| formula | space group | case | functional | remark | result |
|---|---|---|---|---|---|
| wurtzite AlN | P63mc | Mo migration by the interstitial mechanism, path: the lowest for long-range travel within one plane, charge +2 | HSE06 | not checked against measurements | diffusion barrier 2.33 eV; activation volume for migration (positive when the barrier increases with pressure) 0.5 Å3 |
| diffusion of the Ti self-interstitial in bulk C54 TiSi2 | - | - | r2SCAN+rVV10 | the same calculation in r2SCAN missed its lab check; a path might leave an antisite behind | migration barrier E_m 1.06 eV |
| anatase TiO2 | I41/amd, #141 | vacancy-assisted diffusion of substitutional tungsten on titanium sites, path: the lowest for long-range travel along one line, charge -2 | PBEsol | not checked against measurements | diffusion barrier 2.55 eV; activation volume for migration (positive when the barrier increases with pressure) 1.6 Å3; slope of migration energy vs. tensile biaxial strain in the (001) plane 227 meV/%; smallest signed change in migration barrier per unit tensile strain over all orientations, uniaxial stress along [100] 68 meV/%; upper limit over orientations of the slope of hopping barrier versus tensile strain, uniaxial loading along [100] 120 meV/% |
| the Al vacancy on Al-terminated A15 Mo3Al(111) | - | ideal cut, lowest-energy termination | PBEsol | the same calculation in r2SCAN missed its lab check on pure metals' adatoms; its lowest form is Al vacancy plus Al on Mo's site plus Mo on Al's site; this ideal face wouldn't be stable in equilibrium | E_m 2.54 eV; E_f + E_m, stoichiometric, 300 °C 2.96 eV; migration barrier counted from the lowest metastable state on its path 2.01 eV |
| TiN | Fm-3m, #225 | vacancy-mediated manganese diffusion, substitutional on the N site, paired with V_N | PBEsol on r2SCAN geometries | not checked against measurements; activation energies built on it missed their lab check | migration energy for three-dimensional diffusion 2.44 eV; E_saddle,max (solute hops) − E_min (solute–vacancy pair) 0.36 eV |
| MoSi2 | I4/mmm, #139 | vacancy-mediated aluminum diffusion, substitutional on the Si site, paired with V_Si | RPBE on r2SCAN geometries | not checked against measurements; activation energies built on it missed their lab check | migration energy in the (001) plane 0.52 eV; upper bound on the migration barrier for three-dimensional diffusion 1.70 eV; E_saddle,max (solute hops) − E_min (solute–vacancy pair) 0.45 eV |
| the Si vacancy on Si-terminated FeB-type TiSi(100) | - | ideal cut, lowest-energy termination | RPBE | the same calculation in r2SCAN missed its lab check on pure metals' adatoms; its lowest form is 2 × Si vacancy plus Si adatom; uses lower magnetic states in which it wasn't relaxed; this ideal face wouldn't be stable in equilibrium | migration energy perpendicular to [010] 0.96 eV; TS energy across [010] relative to the unreconstructed defect 0.90 eV |
| RuAl | Pm-3m | Co migration by the vacancy mechanism, on Ru's site, paired with a vacancy of Ru | optB86b-vdW on r2SCAN geometries | not checked against measurements; an upper bound; activation energies built on it missed their lab check | migration energy for three-dimensional diffusion 2.16 eV; E_saddle,max (solute hops) − E_min (solute–vacancy pair) 2.16 eV |